First-principles data

Q: What does r2SCAN+rVV10 give for PF3·2HF [P1]?
A: The magnetic moment is 0.00 μB per atom.

Task: estimate the r2SCAN result for DyCuIn [P-62m] (remark: 4f moments left out).
Answer: magnetic moment 0.00 μB per atom